{"compound": "MnAu2Ga", "space_group": "Fm-3m, no. 225", "system": "keeping the MnRh2Ga lattice", "method": "OFR2", "DOS near EF (about ±0.2 eV) [states/eV per atom]": 0.317, "average band velocity magnitude at EF [10⁵ m/s]": 9.016, "spin polarization P close to the Fermi level [%]": -11.84, "largest on-site spin moment [μ_B]": 3.549}
{"compound": "Pt3Ni", "space_group": "P4/mmm", "method": "WC", "DOS near EF (about ±0.2 eV) [states/eV per atom]": 1.469, "average band velocity magnitude at EF [10⁵ m/s]": 3.328, "spin polarization P close to the Fermi level [%]": -17.23, "largest on-site spin moment [μ_B]": 0.755}
{"compound": "Ti4GaC2Se", "space_group": "P-6m2", "method": "r2SCAN", "DOS near EF (about ±0.2 eV) [states/eV per atom]": 0.259}
{"compound": "Sr2Ti2O5", "space_group": "Pmmm, no. 47", "method": "PBEsol", "DOS near EF (about ±0.2 eV) [states/eV per atom]": 0.350}
{"compound": "ZrPd3", "space_group": "Pm-3m, no. 221", "system": "keeping the YPd3 lattice", "method": "LDA+SOC", "DOS near EF (about ±0.2 eV) [states/eV per atom]": 0.592, "average band velocity magnitude at EF [10⁵ m/s]": 1.975}
{"compound": "BaIr2Ga5", "space_group": "Immm, no. 71", "system": "shear strain of +3% between the [001] and [100] directions", "method": "r2SCAN", "DOS near EF (about ±0.2 eV) [states/eV per atom]": 0.395, "strain energy Es [meV per atom]": 1.497, "τ [GPa]": 0.787}
{"compound": "Y4Co4Ga", "space_group": "C2/m", "method": "HSE06", "remark": "doubtful: it relaxed to a cell whose proportions differ from the given one's by over 8%", "DOS near EF (about ±0.2 eV) [states/eV per atom]": 0.400}
{"compound": "WCu7", "space_group": "Fm-3m, no. 225", "system": "keeping the WRh7 lattice", "method": "PBEsol+SOC", "remark": "doubtful", "DOS near EF (about ±0.2 eV) [states/eV per atom]": 1.029, "largest on-site spin moment [μ_B]": 0.002}
{"compound": "MnFeZn4", "space_group": "Immm, no. 71", "system": "shear strain of +3.38% between the [100] and [001] directions", "method": "HSE06", "DOS near EF (about ±0.2 eV) [states/eV per atom]": 0.225, "spin polarization P close to the Fermi level [%]": -28.75, "largest on-site spin moment [μ_B]": 4.017}
{"compound": "tungsten diarsenide (WAs2)", "space_group": "I4/mcm, no. 140", "system": "keeping the WSb2 lattice", "method": "r2SCAN", "DOS near EF (about ±0.2 eV) [states/eV per atom]": 0.731}
{"compound": "CuGe2P3", "space_group": "Imm2, no. 44", "method": "r2SCAN-L", "DOS near EF (about ±0.2 eV) [states/eV per atom]": 0.056}
{"compound": "Zr6FeAl2", "space_group": "P-62m", "method": "r2SCAN", "DOS near EF (about ±0.2 eV) [states/eV per atom]": 1.058}
{"compound": "Cu3Te2", "space_group": "Cmcm", "system": "on the lattice of Pd3Te2", "method": "PBEsol", "DOS near EF (about ±0.2 eV) [states/eV per atom]": 0.533}
{"compound": "Fr2PdF5", "space_group": "P4/mmm, no. 123", "system": "biaxially strained by -0.5% in the (001) plane", "method": "PBEsol", "DOS near EF (about ±0.2 eV) [states/eV per atom]": 0.071, "strain energy Es [meV per atom]": 0.377, "average in-plane normal stress (+ tensile, − compressive) [GPa]": -0.189}
{"compound": "Zr3PtNiMnAl3", "space_group": "P-6", "method": "r2SCAN", "remark": "doubtful", "DOS near EF (about ±0.2 eV) [states/eV per atom]": 0.604}
{"compound": "distrontium nitride (Sr2N)", "space_group": "R-3m, no. 166", "method": "rev-vdW-DF2", "DOS near EF (about ±0.2 eV) [states/eV per atom]": 0.337, "average band velocity magnitude at EF [10⁵ m/s]": 4.500}